Simulation summary

1. KRbAgAlF₆ (F4̄3m, No. 216): DFT (PBE) electron effective mass 0.54 m_e
2. KBiO₃ (R3̄, No. 148): PBEsol+D3 electron effective mass 0.48 m_e
3. LaScBiAlO₆ (R3, No. 146): revPBE electron effective mass 1.16 m_e
4. MgSb₂O₆ (C2/m, No. 12): DFT (PBEsol) electron effective mass 0.28 m_e
5. YGe2TaO8 (I-4m2): DFT (PBE) (remark: doubtful) electron effective mass 0.46 m_e
6. Li2CdSiO4 (C2221): PBE+D3 electron effective mass 0.47 m_e
7. ordered Cs₀.₂₅K₀.₇₅Cl (Pm3̄m, No. 221): rSCAN electron effective mass 0.46 m_e
8. ZrAsBr (P3m1, No. 156): r2SCAN meta-GGA electron effective mass 0.87 m_e
9. Sn₂PtS₃Se₃ (Cm, No. 8): optB88-vdW (remark: doubtful) electron effective mass 0.61 m_e
10. Te₃SeO₁₂ (P1̄, No. 2): PBE+D3(BJ) electron effective mass 0.68 m_e
11. ordered W₀.₅Mo₀.₅Se₂ (C2/m, No. 12): rev-vdW-DF2 (remark: doubtful) electron effective mass 0.54 m_e
12. GaS (P6̄m2, No. 187), freestanding sheet, 1L: revPBE electron effective mass 0.52 m_e